DFT results

BN (space group F-43m), intrinsic stacking fault on (111), under 2% tensile biaxial strain in the plane | PBEsol on r2SCAN geometries (remark: not checked against measurements) | fault energy per unit area 231 mJ/m²
Al3Sc (space group Pm-3m), superlattice intrinsic stacking fault on (111), with a shift of 1/3[-1-12], under 2% compressive biaxial strain in the plane | LDA on r2SCAN geometries (remark: the same calculation in r2SCAN missed its lab check) | fault energy per unit area 302 mJ/m²
GaP (space group F-43m), coherent twin boundary on (111), a rotation twin, with 10×10²⁰ free electrons per cm³ | r2SCAN (remark: not checked against measurements) | fault energy per unit area 13.9 mJ/m²
GaSb (space group F-43m), intrinsic stacking fault on (111) | LDA on r2SCAN geometries | fault energy per unit area 48.0 mJ/m²
Si (space group P6₃/mmc, no. 194), (11-20) prismatic stacking fault, with a shift of 1/2[1-101] | r2SCAN (remark: not checked against measurements) | fault energy per unit area 585 mJ/m²
Pt (space group Fm-3m), intrinsic stacking fault on (111), under 3% tensile strain along the plane's normal, counting the work against that constant stress | r2SCAN (remark: not checked against measurements) | fault energy per unit area 247 mJ/m²
IrAl (space group Pm-3m, no. 221), antiphase boundary with (110) as its boundary plane, with a shift of 1/2[1-11], after sliding sideways from the ideal structure | LDA on r2SCAN geometries (remark: the same calculation in r2SCAN missed its lab check) | fault energy per unit area 518 mJ/m²
SiC (space group P63mc), stacking fault (4,1) on (0001), 4H polytype, Zhdanov numbers counted towards the Si face | PBEsol on r2SCAN geometries (remark: not checked against measurements) | fault energy per unit area 23.0 mJ/m²
CdS (space group P6₃mc, no. 186), (0001) I1 intrinsic stacking fault, under 2% compressive biaxial strain in the plane | r2SCAN (remark: not checked against measurements) | fault energy per unit area 4.3 mJ/m²
ZnSe (space group F-43m, no. 216), antiphase boundary with (110) as its boundary plane, after sliding sideways from the ideal structure, with 10×10²⁰ free electrons per cm³ | PBEsol on r2SCAN geometries (remark: not checked against measurements) | fault energy per unit area 772 mJ/m²
AlSb (space group F-43m, no. 216), antiphase boundary with (110) as its boundary plane, after sliding sideways from the ideal structure | HSE06 on r2SCAN geometries (remark: not checked against measurements) | fault energy per unit area 430 mJ/m²
I2 stacking fault on (0001) in a random wurtzite Al0.917B0.083N alloy, without segregation | HSE06 on r2SCAN geometries (remark: the same calculation in r2SCAN missed its lab check) | stacking fault energy 220 mJ/m²
(111) intrinsic SF in a zincblende Zn₀.₅Cd₀.₅Se mixed crystal with randomly distributed alloy atoms, without segregation | HSE06 on r2SCAN geometries (remark: the same calculation in r2SCAN missed its lab check) | stacking fault energy 3.8 mJ/m²
(111) intrinsic SF in a zincblende In₀.₅Ga₀.₅P mixed crystal with randomly distributed alloy atoms, without segregation | HSE06 on r2SCAN geometries (remark: the same calculation in r2SCAN missed its lab check) | stacking fault energy 22.9 mJ/m²
InSb (space group F-43m, no. 216), coherent (111) twin boundary, a rotation twin, under 2% tensile biaxial strain in the plane | HSE06 on r2SCAN geometries (remark: not checked against measurements; the cell has little or no gap) | fault energy per unit area 19.0 mJ/m²
GaN (space group F-43m), coherent twin boundary on (111), a rotation twin | PBEsol on r2SCAN geometries (remark: not checked against measurements) | fault energy per unit area -23.9 mJ/m²
ZnS (space group F-43m, no. 216), intrinsic SF on (111), with 10×10²⁰ free electrons per cm³ | r2SCAN (remark: not checked against measurements) | fault energy per unit area 21.2 mJ/m²
GaAs (space group F-43m), antiphase boundary on (110), after sliding sideways from the ideal structure, with 10×10²⁰ free holes per cm³ | HSE06 on r2SCAN geometries (remark: not checked against measurements; the cell has little or no gap) | fault energy per unit area 411 mJ/m²
the intrinsic stacking fault on (111) in a random fcc Al0.833Mg0.167 alloy, without segregation | PBEsol on r2SCAN geometries (remark: the same calculation in r2SCAN missed its lab check) | stacking fault energy 99.9 mJ/m²
Ag (space group Fm-3m, no. 225), coherent (111) twin boundary, under 3% compressive strain along the plane's normal, counting the work against that constant stress | r2SCAN (remark: not checked against measurements) | fault energy per unit area 14.6 mJ/m²
CdTe (space group F-43m, no. 216), coherent (111) twin boundary, a rotation twin, under 2% tensile biaxial strain in the plane | r2SCAN (remark: not checked against measurements) | fault energy per unit area 5.7 mJ/m²
Ti (space group P6₃/mmc, no. 194), (0001) I3 (T2) stacking fault | PBEsol on r2SCAN geometries (remark: not checked against measurements) | fault energy per unit area 384 mJ/m²
Hf (space group P6₃/mmc, no. 194), (0001) intrinsic stacking fault with ...ABABCACA... stacking, under 3% compressive strain along the plane's normal, counting the work against that constant stress | RPBE on r2SCAN geometries (remark: not checked against measurements) | fault energy per unit area 351 mJ/m²
AlN (space group P63mc), I2 stacking fault on (0001), with 2×10²⁰ free holes per cm³ | PBEsol on r2SCAN geometries (remark: not checked against measurements) | fault energy per unit area 192 mJ/m²
Mo (space group Im-3m), coherent twin boundary on (112), under 2% tensile biaxial strain in the plane | r2SCAN (remark: not checked against measurements) | fault energy per unit area 659 mJ/m²
Cu (space group Fm-3m, no. 225), (111) lamella of four hexagonal-stacked layers, both faces together | LDA on r2SCAN geometries (remark: not checked against measurements) | fault energy per unit area 106 mJ/m²
InP (space group F-43m, no. 216), antiphase boundary with (110) as its boundary plane, after sliding sideways from the ideal structure, under 2% tensile biaxial strain in the plane | r2SCAN (remark: not checked against measurements) | fault energy per unit area 443 mJ/m²
Re (space group P63/mmc), I2 stacking fault on (0001), under 3% tensile strain along the plane's normal, counting the work against that constant stress | r2SCAN (remark: not checked against measurements) | fault energy per unit area 171 mJ/m²
AlAs (space group F-43m, no. 216), intrinsic SF on (111), with 2×10²⁰ free holes per cm³ | LDA on r2SCAN geometries (remark: not checked against measurements) | fault energy per unit area 18.5 mJ/m²
RuAl (space group Pm-3m), antiphase boundary on (112), with a shift of 1/2[11-1], after sliding sideways from the ideal structure | RPBE on r2SCAN geometries (remark: the same calculation in r2SCAN missed its lab check) | fault energy per unit area 863 mJ/m²
NiAl (space group Pm-3m, no. 221), antiphase boundary with (110) as its boundary plane, with a shift of 1/2[1-11], after sliding sideways from the ideal structure, under 3% tensile strain along the plane's normal, counting the work against that constant stress | LDA on r2SCAN geometries (remark: the same calculation in r2SCAN missed its lab check) | fault energy per unit area 462 mJ/m²
C (space group Fd-3m, no. 227), intrinsic SF on (111), with 10×10²⁰ free electrons per cm³ | LDA on r2SCAN geometries (remark: not checked against measurements) | fault energy per unit area 317 mJ/m²